* ZrGeO4 [I41/amd]: r²SCAN electron effective mass 0.63 electron masses
* TiMo2Al [Ama2]: GGA-PBEsol phonon-limited resistivity at 300 K 114.4 μΩ cm
* CsAuTe3 [C2/c]: GGA-PBEsol elastic Debye temperature 111.8 K
* Rh2AgIn [P4/mmm]: HSE density of states within about 0.2 eV of the Fermi level 0.531 states/eV per atom, mean Fermi velocity 6.119 10⁵ m/s, shear modulus (Hill average) 52.37 GPa, Young's modulus (Hill average) 141.2 GPa, elastic constant C11 187.7 GPa, elastic constant C12 147.3 GPa
* AlInGa2S4Se2 [P1], +2.4% uniaxial strain along [010]: r²SCAN lowest optical phonon at the zone centre (negative if imaginary) 46.71 cm⁻¹
* Ca2HfZrSbP3 [Pm], at 2 GPa: PET-MAD-S 1.6 (machine-learned potential) volume 22.2 Å³ per atom
* Sr2Pd3Ge [R-3m]: HSE (remark: doubtful: it includes the strain energy of another functional's geometry) formation energy -0.77 eV per atom
* ZrRu4Ga3 [P4/mmm]: HSE calculated band gap 0.00 eV